Calculated properties

When full-Heusler Co2TiGe is calculated with the RPA on formation and cohesion (on r2SCAN's orbitals), the RPA atomization energy per atom is 4.67 eV per atom.